Simulation summary

1. Au₂Ag₇ (P6̄2m): DFT (r2SCAN) density of states at the Fermi level 0.25 per eV per atom
2. Au₆ZrHf (Pmm2): DFT (r2SCAN) density of states at the Fermi level 0.46 per eV per atom
3. CaMnN2 (Pnma): DFT (r2SCAN) density of states at the Fermi level 0.28 per eV per atom
4. NiAs-type cobalt(II) sulfide: DFT (r2SCAN) density of states at the Fermi level 0.52 per eV per atom
5. BiCa₈As₅ (I4̄): r²SCAN+rVV10 density of states at the Fermi level 0.62 per eV per atom
6. SnAl₃Au₄Sr₂ (P4̄m2): DFT (r2SCAN) density of states at the Fermi level 0.35 per eV per atom
7. RhIn6Sb2 (P-62m): r²SCAN+rVV10 density of states at the Fermi level 0.35 per eV per atom
8. ZnPdNiCa₂ (Imm2): DFT (r2SCAN) density of states at the Fermi level 0.45 per eV per atom